First-principles data

With PET-MAD-S 1.6 (machine-learned potential), we obtain for MoN (space group I4/mmm) (remark: doubtful: it includes the strain energy of another functional's geometry) an energy difference ΔE with respect to the P63mc phase of 282.9 meV atom⁻¹.
With r²SCAN, we obtain for zinc-blende ZnS (space group F-43m) an energy difference ΔE with respect to the P63mc phase of -0.33 meV atom⁻¹.
Calculations on wurtzite GeC (space group P63mc) (started as wurtzite) with rSCAN yield an energy difference ΔE with respect to the P63mc phase of 3.81 meV atom⁻¹.
With r2SCAN+D3(BJ), we obtain for MgS (space group R3m) an energy difference ΔE with respect to the P63mc phase of -1.27 meV atom⁻¹.
With PET-MAD-S 1.6 (machine-learned potential), we obtain for wurtzite CdS (space group P63mc) (started as wurtzite) an energy difference ΔE with respect to the P63mc phase of -2.68 meV atom⁻¹.
Calculations on PtS<sub>2</sub> (space group Pa-3) with SevenNet-0 (machine-learned potential) (remark: doubtful: it includes the strain energy of another functional's geometry) yield an energy difference ΔE with respect to the P63mc phase of 98.59 meV atom⁻¹.
With r2SCAN+D4, we obtain for 3C-SiC an energy difference ΔE with respect to the P63mc phase of -0.06 meV atom⁻¹.
With revPBE, we obtain for zinc-blende WN (remark: doubtful: it includes the strain energy of another functional's geometry) an energy difference ΔE with respect to the P63mc phase of 364.4 meV atom⁻¹.
With PBE+D3(BJ), we obtain for β-GaS (space group P63/mmc) (started as P63/mmc) an energy difference ΔE with respect to the P63mc phase of 0.21 meV atom⁻¹.
With PBEsol+D3(BJ), we obtain for wurtzite GaN (wurtzite starting geometry) (remark: doubtful: it includes the strain energy of another functional's geometry) an energy difference ΔE with respect to the P63mc phase of -250.9 meV atom⁻¹.
Calculations on GaSe (space group F-43m) with PET-MAD-S 1.6 (machine-learned potential) (remark: doubtful: it includes the strain energy of another functional's geometry) yield an energy difference ΔE with respect to the P63mc phase of 496.6 meV atom⁻¹.
With r2SCAN+D4, we obtain for zinc-blende MgSe (space group F-43m) an energy difference ΔE with respect to the P63mc phase of 0.15 meV atom⁻¹.